DFT results

With r2SCAN+U, we obtain for BaMn2CmO6 in P4/mmm a nearest neighbours (Mn–O) of 1.91 Å, a nearest neighbours (Cm–O) of 2.62 Å and a nearest neighbours (Ba–O) of 2.75 Å.

Calculations on Sr3Rh4As4 in Pmmm with DFT-r2SCAN yield a nearest neighbours (Rh–As) of 2.37 Å, a nearest neighbours (Sr–As) of 3.19 Å and a nearest neighbours (Sr–Rh) of 3.25 Å.

Calculations on C13H14O3S in P-1 with r2SCAN+rVV10 yield a nearest neighbours (H–O) of 1.01 Å, a nearest neighbours (C–H) of 1.08 Å, a nearest neighbours (C–O) of 1.23 Å, a nearest neighbours (C–C) of 1.36 Å and a nearest neighbours (C–S) of 1.74 Å.

Calculations on In3Te4 in P-43m, cubic with r2SCAN+rVV10 yield a nearest neighbours (In–Te) of 2.86 Å.

Calculations on C8H14O10S2 in P21 with r2SCAN+rVV10 yield a nearest neighbours (H–O) of 0.97 Å, a nearest neighbours (C–H) of 1.09 Å, a nearest neighbours (C–O) of 1.21 Å and a nearest neighbours (O–S) of 1.43 Å.

With DFT-r2SCAN, we obtain for Pd3Au2Al2 in C2/m a nearest neighbours (Pd–Al) of 2.57 Å and a nearest neighbours (Au–Al) of 2.61 Å.

Calculations on Y4In5S13 in Pbam with DFT-r2SCAN yield a nearest neighbours (In–S) of 2.46 Å and a nearest neighbours (Y–S) of 2.76 Å.

Calculations on La4Y4Sc in I4/mmm with DFT-r2SCAN yield a nearest neighbours (Y–Y) of 3.53 Å, a nearest neighbours (Y–Sc) of 3.58 Å and a nearest neighbours (La–Y) of 3.65 Å.

Calculations on SrZr3O4F6 in Fm-3m with DFT-r2SCAN yield a nearest neighbours (Zr–O) of 2.13 Å, a nearest neighbours (Zr–F) of 2.18 Å and a nearest neighbours (Sr–O) of 2.53 Å.

With DFT-r2SCAN, we obtain for Np2AcO8 in C2/m, monoclinic a nearest neighbours (Np–O) of 1.85 Å and a nearest neighbours (Ac–O) of 2.43 Å.

With DFT-r2SCAN, we obtain for Co7W in Fm-3m, cubic a nearest neighbours (Co–Co) of 2.51 Å and a nearest neighbours (W–Co) of 2.51 Å.

With r2SCAN+rVV10, we obtain for SnTl6Br8 in R-3, rhombohedral a nearest neighbours (Sn–Br) of 2.96 Å and a nearest neighbours (Tl–Br) of 3.24 Å.